HISS gives H interstitial in amorphous In-Zn-O (In:Zn = 1:5) (remark: a learned potential made the glass; not checked against measurements) a s.d. across samples of the charge transition level (CTL) for +1/-1 (each charge at its own lowest-energy site, hydride-only data for charge -1) of 0.23 eV.
HSE06-D3(BJ)//r2SCAN+rVV10 gives tricarbonyl(cycloheptatriene)molybdenum adsorbed on a full inhibitor layer of acetylacetone (enol) (bound by Hacac + OH* → C5H7O2* + H2O; 3.6 per nm²), less one molecule per cell, on amorphous Al2O3 with 7.2 OH per nm² (1.11 nm² cell) (remark: not checked against measurements; one patch of a glass that a learned potential made; the slab has a lower form) a molecular ΔE$_{ads}$ (negative for binding) of -0.73 eV.